Calculated properties

orthorhombic Mg-Ni-In compound MgNi₂In₂ (space group #59); DFT-r2SCAN; width of hyperbolic range: 0.00 eV; mean interband ε2 from 800 to 2500 nm: 24
monoclinic La-Ni compound La₅Ni₄ (space group #12); DFT-r2SCAN; width of hyperbolic range: 0.00 eV; mean interband ε2 from 800 to 2500 nm: 47